{"compound": "Ca3PClBr2", "space_group": "P4/mmm, #123", "method": "PBEsol+D3(BJ)", "Hill-averaged shear modulus G_H [GPa]": 28.88, "polycrystalline Young's modulus (Hill) [GPa]": 71.10, "single-crystal elastic constant C11 [GPa]": 112.8, "single-crystal elastic constant C12 [GPa]": 11.99, "single-crystal elastic constant C13 [GPa]": 10.00, "single-crystal elastic constant C33 [GPa]": 107.2}
{"compound": "Pb4SnSe4Te", "space_group": "R-3m, #166", "method": "PET-MAD-S 1.6 (machine-learned potential)", "Hill-averaged shear modulus G_H [GPa]": 22.37, "polycrystalline Young's modulus (Hill) [GPa]": 57.65, "single-crystal elastic constant C11 [GPa]": 73.65, "single-crystal elastic constant C12 [GPa]": 25.36, "single-crystal elastic constant C13 [GPa]": 37.01, "single-crystal elastic constant C33 [GPa]": 62.90}
{"compound": "NiPt5Al2", "space_group": "I4/mmm, #139", "method": "PET-OMat-S (machine-learned potential)", "Hill-averaged shear modulus G_H [GPa]": 82.50, "polycrystalline Young's modulus (Hill) [GPa]": 218.5, "maximum phonon frequency at Γ (simulation cell) [1/cm]": 240.2, "Poisson's ratio from the Hill-averaged bulk and shear moduli": 0.324, "v_L (polycrystal) [km/s]": 4.513, "shear sound speed (polycrystalline) [km/s]": 2.302}
{"compound": "Zn3S2Te", "space_group": "P3m1", "method": "DFT-LDA", "Hill-averaged shear modulus G_H [GPa]": 32.07, "polycrystalline Young's modulus (Hill) [GPa]": 83.73, "single-crystal elastic constant C11 [GPa]": 122.1, "single-crystal elastic constant C12 [GPa]": 48.28, "single-crystal elastic constant C13 [GPa]": 42.74}
{"compound": "InAl5SbAs5", "space_group": "Pm", "method": "PET-MAD-S 1.6 (machine-learned potential)", "Hill-averaged shear modulus G_H [GPa]": 34.36, "polycrystalline Young's modulus (Hill) [GPa]": 86.90, "maximum phonon frequency at Γ (simulation cell) [1/cm]": 368.0, "mixing enthalpy with respect to Pm InAl5Sb6 and Pm InAl5As6 [meV/atom]": 23.41, "Poisson's ratio from the Hill-averaged bulk and shear moduli": 0.265, "empirical-model Hv [GPa]": 5.188}
{"compound": "NaLiReI6", "space_group": "P312, #149", "method": "rVV10", "remark": "not the ground state", "Hill-averaged shear modulus G_H [GPa]": 6.01, "polycrystalline Young's modulus (Hill) [GPa]": 15.83, "maximum phonon frequency at Γ (simulation cell) [1/cm]": 205.9, "largest local spin magnetic moment μ_spin [Bohr magnetons]": 2.185, "mixing enthalpy with respect to P-31m Li2ReI6 and P-31m Na2ReI6 [meV/atom]": 3.530, "Poisson's ratio from the Hill-averaged bulk and shear moduli": 0.317}
{"compound": "KRbAg2O4", "space_group": "Amm2", "method": "optPBE-vdW", "Hill-averaged shear modulus G_H [GPa]": 13.40, "polycrystalline Young's modulus (Hill) [GPa]": 35.13, "maximum phonon frequency at Γ (simulation cell) [1/cm]": 556.4, "Poisson's ratio from the Hill-averaged bulk and shear moduli": 0.311, "v_L (polycrystal) [km/s]": 3.450, "shear sound speed (polycrystalline) [km/s]": 1.807}
{"compound": "VCr5Mo", "space_group": "P21/m", "method": "MACE-MPA-0 (machine-learned potential)", "Hill-averaged shear modulus G_H [GPa]": 100.2, "polycrystalline Young's modulus (Hill) [GPa]": 265.5, "maximum phonon frequency at Γ (simulation cell) [1/cm]": 322.6, "mixing enthalpy with respect to R-3m VMo6 and R-3m VCr6 [meV/atom]": 43.59, "Poisson's ratio from the Hill-averaged bulk and shear moduli": 0.325, "v_L (polycrystal) [km/s]": 7.119}
{"compound": "NbTeSeI2", "space_group": "C2/m, #12", "method": "MACE-MPA-0+D3(BJ) (machine-learned potential)", "Hill-averaged shear modulus G_H [GPa]": 14.63, "polycrystalline Young's modulus (Hill) [GPa]": 37.77, "Poisson's ratio from the Hill-averaged bulk and shear moduli": 0.291}
{"compound": "perovskite YScO3", "method": "DFT (r2SCAN)", "Hill-averaged shear modulus G_H [GPa]": 89.49, "polycrystalline Young's modulus (Hill) [GPa]": 230.0, "Poisson's ratio from the Hill-averaged bulk and shear moduli": 0.285, "v_L (polycrystal) [km/s]": 7.770, "shear sound speed (polycrystalline) [km/s]": 4.260, "Θ_D (elastic) [K]": 613.4}
{"compound": "InSbS", "space_group": "Cm, #8", "method": "SevenNet-l3i5+D3(BJ) (machine-learned potential)", "Hill-averaged shear modulus G_H [GPa]": 13.41, "polycrystalline Young's modulus (Hill) [GPa]": 35.24, "Poisson's ratio from the Hill-averaged bulk and shear moduli": 0.314}
{"compound": "K2Mg2AsSb", "space_group": "P4mm", "method": "DFT (r2SCAN)", "Hill-averaged shear modulus G_H [GPa]": 17.93, "polycrystalline Young's modulus (Hill) [GPa]": 44.08, "single-crystal elastic constant C11 [GPa]": 65.20, "single-crystal elastic constant C12 [GPa]": 7.64, "single-crystal elastic constant C13 [GPa]": 15.06, "single-crystal elastic constant C33 [GPa]": 40.99}
{"compound": "W4RuIr3", "space_group": "Fmm2, #42", "method": "PET-OMAD-S (machine-learned potential)", "Hill-averaged shear modulus G_H [GPa]": 158.1, "polycrystalline Young's modulus (Hill) [GPa]": 408.1, "maximum phonon frequency at Γ (simulation cell) [1/cm]": 239.2, "mixing enthalpy with respect to Pmma WIr and Pmma WRu [meV/atom]": -9.595, "Poisson's ratio from the Hill-averaged bulk and shear moduli": 0.290, "v_L (polycrystal) [km/s]": 5.174}
{"compound": "Mg2Ge2PSb2As", "space_group": "C2", "method": "PET-OMat-S (machine-learned potential)", "Hill-averaged shear modulus G_H [GPa]": 20.42, "polycrystalline Young's modulus (Hill) [GPa]": 53.19, "maximum phonon frequency at Γ (simulation cell) [1/cm]": 326.5, "mixing enthalpy with respect to C2 Mg2Ge2PAs3 and C2 Mg2Ge2PSb3 [meV/atom]": 19.44, "Poisson's ratio from the Hill-averaged bulk and shear moduli": 0.302, "v_L (polycrystal) [km/s]": 4.222}
{"compound": "FeNi4Pt4", "space_group": "I4/mmm", "method": "PET-OMat-S (machine-learned potential)", "Hill-averaged shear modulus G_H [GPa]": 89.29, "polycrystalline Young's modulus (Hill) [GPa]": 232.8, "single-crystal elastic constant C11 [GPa]": 332.5, "single-crystal elastic constant C12 [GPa]": 107.5, "single-crystal elastic constant C13 [GPa]": 155.1, "single-crystal elastic constant C33 [GPa]": 275.0}
{"compound": "Mg5ZnGe3O12", "space_group": "P1, #1", "method": "rigid-ion Morse (force field)", "Hill-averaged shear modulus G_H [GPa]": 28.11, "polycrystalline Young's modulus (Hill) [GPa]": 77.58, "maximum phonon frequency at Γ (simulation cell) [1/cm]": 880.0, "mixing enthalpy with respect to R-3 Zn2GeO4 and R-3 Mg2GeO4 [meV/atom]": 0.039, "Poisson's ratio from the Hill-averaged bulk and shear moduli": 0.380, "v_L (polycrystal) [km/s]": 6.447}
{"compound": "Cu2Au2In5Sn3", "space_group": "Fmm2", "method": "MACE-MPA-0 (machine-learned potential)", "Hill-averaged shear modulus G_H [GPa]": 16.52, "polycrystalline Young's modulus (Hill) [GPa]": 45.32, "maximum phonon frequency at Γ (simulation cell) [1/cm]": 139.8, "mixing enthalpy with respect to I-42m Au4In5Sn3 and I-42m Cu4In5Sn3 [meV/atom]": 5.090, "Poisson's ratio from the Hill-averaged bulk and shear moduli": 0.372, "v_L (polycrystal) [km/s]": 3.103}
{"compound": "Li2BaAsP", "space_group": "Fmm2, #42", "method": "DFT (r2SCAN)", "Hill-averaged shear modulus G_H [GPa]": 38.75, "polycrystalline Young's modulus (Hill) [GPa]": 89.73, "mixing enthalpy with respect to I4/mmm Li2BaAs2 and I4/mmm Li2BaP2 [meV/atom]": 7.772, "Poisson's ratio from the Hill-averaged bulk and shear moduli": 0.158, "v_L (polycrystal) [km/s]": 4.872, "shear sound speed (polycrystalline) [km/s]": 3.105}
{"compound": "Zn2HgS3", "space_group": "Cmc21", "method": "Stillinger-Weber (force field)", "Hill-averaged shear modulus G_H [GPa]": 19.88, "polycrystalline Young's modulus (Hill) [GPa]": 54.51, "maximum phonon frequency at Γ (simulation cell) [1/cm]": 457.7, "Poisson's ratio from the Hill-averaged bulk and shear moduli": 0.371, "v_L (polycrystal) [km/s]": 4.192, "shear sound speed (polycrystalline) [km/s]": 1.897}
{"compound": "Pu4SeS3", "space_group": "Pm-3m", "method": "MACE-MPA-0 (machine-learned potential)", "Hill-averaged shear modulus G_H [GPa]": 47.82, "polycrystalline Young's modulus (Hill) [GPa]": 118.2, "maximum phonon frequency at Γ (simulation cell) [1/cm]": 233.7, "mixing enthalpy with respect to Fm-3m PuSe and Fm-3m PuS [meV/atom]": 20.17, "Poisson's ratio from the Hill-averaged bulk and shear moduli": 0.236, "v_L (polycrystal) [km/s]": 3.632}
{"compound": "NaAgTeI6", "space_group": "R3, #146", "method": "HSE06+D3", "Hill-averaged shear modulus G_H [GPa]": 4.60, "polycrystalline Young's modulus (Hill) [GPa]": 11.81, "mixing enthalpy with respect to R-3 Ag2TeI6 and R-3 Na2TeI6 [meV/atom]": 2.913, "Poisson's ratio from the Hill-averaged bulk and shear moduli": 0.285}
{"compound": "VTa2NbC4", "space_group": "R3m, #160", "method": "PET-MAD-S 1.6 (machine-learned potential)", "Hill-averaged shear modulus G_H [GPa]": 149.6, "polycrystalline Young's modulus (Hill) [GPa]": 370.9, "single-crystal elastic constant C11 [GPa]": 429.3, "single-crystal elastic constant C12 [GPa]": 126.7, "single-crystal elastic constant C13 [GPa]": 160.5, "single-crystal elastic constant C33 [GPa]": 383.4}
{"compound": "BaRh2Sb", "space_group": "R-3m, #166", "method": "PET-OMat-S (machine-learned potential)", "Hill-averaged shear modulus G_H [GPa]": 25.11, "polycrystalline Young's modulus (Hill) [GPa]": 67.25, "single-crystal elastic constant C11 [GPa]": 148.5, "single-crystal elastic constant C12 [GPa]": 70.69, "single-crystal elastic constant C13 [GPa]": 32.62, "single-crystal elastic constant C33 [GPa]": 91.28}
{"compound": "Cu5Pd3Sn3", "space_group": "Cm, #8", "method": "PET-OMat-S (machine-learned potential)", "Hill-averaged shear modulus G_H [GPa]": 25.52, "polycrystalline Young's modulus (Hill) [GPa]": 71.25, "maximum phonon frequency at Γ (simulation cell) [1/cm]": 186.4, "Poisson's ratio from the Hill-averaged bulk and shear moduli": 0.396, "v_L (polycrystal) [km/s]": 3.918, "shear sound speed (polycrystalline) [km/s]": 1.627}